compound & symmetry & case & method & ionisation energy [eV] \\
\hline
ScYTe3 & No. 11 & (010) slab, t_film = 6.3 Å & hybrid DFT (HSE06) & 5.49 \\